Calculated properties

At the DFT (PBEsol) level, randomly placed Pd vacancies in palladium silicide Pd$_{2}$Si (P$\bar{6}$2m, no. 189) (Pd-site fraction 9%, overall site fraction 5.8/100) (remark: a cell changed shape, which a film might not allow) shows a typical spacing from one silicon atom to the closest other silicon atom of 3.25 Å, a typical separation of Si from its nearest Pd neighbour of 2.39 Å and a typical spacing from one palladium atom to the closest other palladium atom of 2.77 Å. According to DFT (PBEsol), randomly placed Si atoms on Ti sites in titanium nitride TiN (Fm$\bar{3}$m, no. 225) (Ti-site fraction 24%, overall site fraction 12.0/100) has a typical spacing from one silicon atom to the closest other silicon atom of 2.86 Å, a typical separation of Si from its nearest Ti neighbour of 2.92 Å, a typical separation of Si from its nearest N neighbour of 1.88 Å, a typical spacing from one titanium atom to the closest other titanium atom of 2.85 Å, a typical separation of Ti from its nearest N neighbour of 2.06 Å and a typical spacing from one nitrogen atom to the closest other nitrogen atom of 2.67 Å. At the DFT (PBEsol) level, randomly placed Si vacancies in nickel silicide Ni$_{2}$Si (Pnma, no. 62) (Si-site fraction 19%, overall site fraction 6.2/100) shows a typical spacing from one silicon atom to the closest other silicon atom of 3.06 Å, a typical separation of Si from its nearest Ni neighbour of 2.27 Å and a typical spacing from one nickel atom to the closest other nickel atom of 2.47 Å. According to DFT (PBEsol), randomly placed Si vacancies in ruthenium silicide RuSi (Pm$\bar{3}$m, no. 221) (Si-site fraction 24%, overall site fraction 11.8/100) has a typical spacing from one silicon atom to the closest other silicon atom of 2.82 Å, a typical separation of Si from its nearest Ru neighbour of 2.41 Å and a typical spacing from one ruthenium atom to the closest other ruthenium atom of 2.81 Å. According to DFT (PBEsol), randomly placed Si atoms on Ti sites in TiC (Fm-3m) (5.8 per 100 lattice sites, or 12% of the Ti sites) has a typical spacing from one silicon atom to the closest other silicon atom of 3.01 Å, a typical separation of Si from its nearest Ti neighbour of 3.00 Å, a typical separation of Si from its nearest C neighbour of 2.05 Å, a typical spacing from one titanium atom to the closest other titanium atom of 3.00 Å, a typical separation of Ti from its nearest C neighbour of 2.13 Å and a typical spacing from one carbon atom to the closest other carbon atom of 2.97 Å. At the DFT (PBEsol) level, randomly placed Si atoms on Cu sites in Cu (Fm$\bar{3}$m, no. 225) (N$_{defects}$/N$_{sites}$ = 2.9/100) shows a typical spacing from one silicon atom to the closest other silicon atom of 3.94 Å, a typical separation of Si from its nearest Cu neighbour of 2.49 Å and a typical spacing from one copper atom to the closest other copper atom of 2.51 Å. According to DFT (PBEsol), randomly placed Si vacancies in palladium silicide PdSi (Pnma, no. 62) (Si-site fraction 12%, overall site fraction 6.2/100) (remark: a cell changed shape, which a film might not allow) has a typical spacing from one silicon atom to the closest other silicon atom of 2.67 Å, a typical separation of Si from its nearest Pd neighbour of 2.41 Å and a typical spacing from one palladium atom to the closest other palladium atom of 2.85 Å. At the DFT (PBEsol) level, randomly placed Si atoms on Ta sites in tantalum nitride TaN (Fm$\bar{3}$m, no. 225) (Ta-site fraction 6%, overall site fraction 2.9/100) (remark: the perfect host distorts too) shows a typical spacing from one silicon atom to the closest other silicon atom of 3.84 Å, a typical separation of Si from its nearest Ta neighbour of 3.04 Å, a typical separation of Si from its nearest N neighbour of 1.85 Å, a typical spacing from one tantalum atom to the closest other tantalum atom of 2.85 Å, a typical separation of Ta from its nearest N neighbour of 2.16 Å and a typical spacing from one nitrogen atom to the closest other nitrogen atom of 2.86 Å. According to DFT (PBEsol), randomly placed Ta vacancies in tantalum silicide Ta$_{2}$Si (I4/mcm, no. 140) (Ta-site fraction 9%, overall site fraction 6.2/100) has a typical spacing from one silicon atom to the closest other silicon atom of 2.47 Å, a typical separation of Si from its nearest Ta neighbour of 2.58 Å and a typical spacing from one tantalum atom to the closest other tantalum atom of 2.78 Å. According to DFT (PBEsol), amorphous Mo60Si15N25 (melt-quenched) (remark: a learned potential made the glass) has a typical nearest-neighbor distance r$_{NN}$ among Si atoms of 2.63 Å, a typical separation between each Si atom and its closest N atom of 2.99 Å, a typical separation between each Si atom and its closest Mo atom of 2.48 Å, a typical nearest-neighbor distance r$_{NN}$ among N atoms of 2.74 Å, a typical separation between each N atom and its closest Mo atom of 2.02 Å and a typical nearest-neighbor distance r$_{NN}$ among Mo atoms of 2.67 Å. According to DFT (PBEsol), randomly placed Si vacancies in V3Si (Pm-3n) (6.2 per 100 lattice sites, or 25% of the Si sites) (remark: many defects may have changed form on relaxing) has a typical spacing from one silicon atom to the closest other silicon atom of 3.92 Å, a typical separation of Si from its nearest V neighbour of 2.53 Å and a typical spacing from one vanadium atom to the closest other vanadium atom of 2.30 Å. According to DFT (PBEsol), randomly placed Si atoms on Ta sites in tantalum carbide TaC (Fm$\bar{3}$m, no. 225) (Ta-site fraction 6%, overall site fraction 2.9/100) has a typical spacing from one silicon atom to the closest other silicon atom of 4.72 Å, a typical separation of Si from its nearest Ta neighbour of 3.11 Å, a typical separation of Si from its nearest C neighbour of 2.07 Å, a typical spacing from one tantalum atom to the closest other tantalum atom of 3.11 Å, a typical separation of Ta from its nearest C neighbour of 2.20 Å and a typical spacing from one carbon atom to the closest other carbon atom of 3.12 Å.